First-principles data

## cubic TiO2 (Fm-3m, cubic), with the lattice vectors of ZrO2
WC results
electron effective mass m*: 0.88 mₑ
expt.: unstrained TiO2 (anatase, I41/amd): electron mass = 1 m_e (approximate)

## orthorhombic AlB3N4 (Pmm2, orthorhombic), under an applied pressure of 4 GPa
GFN1-xTB (tight binding) results
electron effective mass m*: 1.08 mₑ